HSE predicts that an O atom (bonded to 1 H at 0.96 Å and 1 Si at 1.61 Å with an angle of 115°; 3.1 Å from the defect's centre; 4.5 Å into the amorphous SiO2 from the interface) at a Si dangling bond (backed by two O and one Si) with added F (charge 0; 1.6 Å into the amorphous SiO2 from the interface) in a stack of SiO2 on (111)-oriented Si (remark: one small model of the interface) has a q_O (IAO, ground state) of -0.85 e.
r²SCAN predicts that a free-standing (112) slab, 0.66 nm thick, of niobium phosphide (I41md, No. 109) (6-atomic-layer slab, asymmetric termination, ordered N adsorption on the Nb-terminated top side at a coverage of 3.4 × 10¹⁴ atoms/cm²) (remark: magnetic here, unlike the bulk, perhaps spuriously; functionals differ widely on its moments) has a maximum atomic magnetic moment of 0.22 μB, a minimum local magnetic moment (negative if antiparallel to the largest) of -0.11 μB and a net magnetic moment per 13-atom cell (sum of atomic moments) of 0.04 μB.
HISS gives an O vacancy with added 2 H near the interface of amorphous La2O3 on amorphous HfO2 (0.5 Å into the amorphous HfO2 from interface 1) (remark: one site in one model; a metastable level in HSE06; its depth differs with its charge; the same calculation in HSE06 missed its lab check) a trap energy ET − EV for the +1/0 transition, with respect to the a-La2O3 valence band of 2.45 eV.
RPBE on r2SCAN+rVV10 geometries predicts that a shorted capacitor of polar (Pca21) Hf0.5Zr0.5O2 (001) between CoAl(110) electrodes (8 cation planes thick, ordered alloy, CsCl-type CoAl strained to fit the film, abrupt single-domain model, polarization counted from cubic fluorite, polarized from bottom to top, with one O vacancy in the outermost layer at the bottom interface, one per 79 Å², neutral cell) (remark: not checked against measurements; the electrode is strained by up to 6.9%) has an uncorrected vacancy formation energy referenced to O2 at 0 K of 3.50 eV.
harmonic transition-state theory on r2SCAN+rVV10//rev-vdW-DF2 gives the reaction CH3OH* → CH2OH* + H* on Mo(321) precovered with 3.6 N(CH3)2 per nm² (1.11 nm² cell) (remark: the same calculation in rev-vdW-DF2 missed its lab check on clean surfaces' barriers) a log10 of the forward rate constant in s⁻¹ at 200 °C of 4.7, a log10 of the forward rate constant in s⁻¹ at 300 °C of 6.1, a log10 of the forward rate constant in s⁻¹ at 400 °C of 7.1, a log10 of the backward rate constant in site⁻¹ s⁻¹ at 300 °C and unit coverages of 2.0 and a common logarithm of the reaction probability per surface collision from the gas phase at 300 °C, layer blocking not included of -6.8.
transition-state theory on PBEsol gives a F adatom on W(211) (remark: the same calculation in r2SCAN+rVV10 missed its lab check on barriers) a rate constant k_hop(25 °C) per path, second easiest direction of 2.5e-12 s⁻¹, a rate constant k_hop(100 °C) per path, second easiest direction of 2.1e-07 s⁻¹, a rate constant k_hop(250 °C) per path, second easiest direction of 0.089 s⁻¹ and a rate constant k_hop(400 °C) per path, second easiest direction of 120 s⁻¹.
optB86b-vdW gives a bilayer of GaSe-type GaInS2 (S-Ga-In-S from the bottom) on PtSe2 in AbC BccB stacking (stacking order: bottom → top, anions: uppercase, in-plane lattices: strained to match) (remark: not checked against measurements) a VBM relative to the vacuum level above of -6.084 eV and an E_CBM w.r.t. the vacuum above the top surface of -4.803 eV.
r²SCAN predicts that an O atom (bonded to 2 In and 2 Zn; 3.14 Å from the defect) at an O vacancy (charge +2; the missing O was bonded to 2 In and 2 Zn; nearest metals Zn at 2.2 Å, Zn at 2.2 Å, Ga at 2.7 Å, In at 2.8 Å and In at 2.9 Å) in amorphous mixed oxide of indium, gallium and zinc in the atomic proportions 1:1:4 (remark: not checked against measurements; a learned potential made the glass; without the cell's charged background, about 0.2 eV higher per unit of positive charge; with the core hole its sign may differ) has an initial-state O 1s core-level binding energy shift relative to the O average in the defect-free film of -0.21 eV and an initial-state oxygen 1s core-electron binding energy minus that of the same atom without the defect of 0.01 eV.
r²SCAN predicts that a free-standing (110) slab, 1.25 nm thick, of osmium monosilicide (Pm-3m, No. 221) (6-layer slab) (remark: not checked against measurements) has an E − E_bulk per atom at 0 K of 0.237 eV/atom and an excess energy normalized by the nominal surface area at 0 K of 1.87 J/m².
HSE06 on r2SCAN+rVV10 geometries gives Pca2₁ Hf0.25Zr0.75O2 with 6.25% Ga on cation sites, compensated by vacancies on 1.56% of O sites (σ = 0, Zr23Hf7Ga2O63 SQS (one configuration), homogeneous P reversal through P4_2/nmc) (remark: not checked against measurements; the reversed state isn't stable) an energy barrier to the tetragonal phase of 16.4 meV per formula unit.
r2SCAN+rVV10 gives the etch step (*N)2(*NH)SiF + HF(g) + H2O(g) → (*N)(*NH)SiF2 + *NH + H2O(g) (HF breaking the Si-N back bond (to *N), with H2O as the proton's relay) on Si3N4 (amorphous, surface F: 4.3 nm⁻², surface NH: 4.3 nm⁻²) (1.16 nm² slab cell, reaction at the Si with starting bonds of 1.59 Å to F and 1.69, 1.80 and 1.84 Å to N, of which the 1.80 Å one is cleaved) (remark: not checked against measurements; one patch of a glass that a learned potential made; one site of one small amorphous model; the surface is metastable, as it has a lower form) a ΔE_ads of the co-adsorbed reactant pair (negative if favorable) of -1.24 eV and a net energy change from separated reactants to separated products at the best site located of -2.29 eV.
LAK on r2SCAN geometries predicts that an In atom (bonded to 6 O; 3.80 Å from the defect) at an O vacancy holding one H (charge +1; as H on metal; the missing O was bonded to 2 In, 1 Ga and 1 Zn; nearest metals Ga at 1.6 Å, Zn at 2.1 Å, In at 2.4 Å, In at 2.5 Å and Ga at 3.2 Å) in amorphous mixed oxide of indium, gallium and zinc in the atomic proportions 4:1:1 (remark: such values missed their lab check, which had only other elements; a learned potential made the glass) has an indium-115 quadrupolar coupling C_Q of 158 MHz.
B3LYP-D4/C-PCM gives the first TS of Ge-Si cleavage (SiGe cluster model GeH2(SiH3)-SiH3, etching species F⁻, aqueous) (1 further explicit water, etchant at 1 mol/L, direct path with no adduct; at this point: Ge-F forms, Ge-O forms and Ge-Si breaks) a Ge–Si(leaving group) distance of 3.946 Å and an imag. freq. (abs. value) of 77 cm^-1.
r²SCAN gives an O atom (bonded to 2 In and 2 Zn; 3.22 Å from the defect) at an O vacancy with one H 3.5 Å away (charge -1; as H on metal; the missing O was bonded to 3 In and 1 Ga; the metals nearest to the vacant site are In at 1.6 Å, In at 1.8 Å, In at 2.2 Å, Zn at 3.5 Å and Ga at 3.6 Å) in amorphous form of InGaZnO4 (remark: such values missed their lab check; a learned potential made the glass; metals trap two of the electrons, and in HSE06 such forms are almost never as stable as charge +1) a ¹⁷O NMR quadrupolar coupling parameter C_Q of -2.38 MHz and a quadrupolar asymmetry parameter ηQ of 0.66.
GGA-PBEsol predicts that a single Co adatom on Au(100) (remark: the same calculation in r2SCAN+rVV10 missed its lab check on metal adatoms) has an adatom binding energy relative to the free atom (negative = bound) of -4.021 eV.
LAK on r2SCAN geometries gives a Ga atom (bonded to 4 O; 3.77 Å from the defect) at interstitial H (charge +1; as a hydroxyl; nearest metals In at 2.6 Å, Zn at 2.7 Å, In at 2.8 Å, Zn at 2.9 Å and In at 3.0 Å) in amorphous mixed oxide of indium, gallium and zinc in the atomic proportions 1:2:1 (remark: such values missed their lab check; a learned potential made the glass) a C_Q(⁷¹Ga) of 21.9 MHz.